{"formula": "trigonal NbWS3Te", "sg": "P3m1", "xc": "WC", "near-Fermi-level density of states (DOS, window half-width ≈ 0.2 eV) [states/eV per atom]": 0.474}
{"formula": "Ir4SiGe3", "sg": "Cm", "xc": "DFT (PBEsol)", "near-Fermi-level density of states (DOS, window half-width ≈ 0.2 eV) [states/eV per atom]": 0.283}